{"compound": "LuNi4Au intermetallic", "space_group": "#216", "method": "GGA-PBEsol", "volume [Å³ per atom]": 13.2}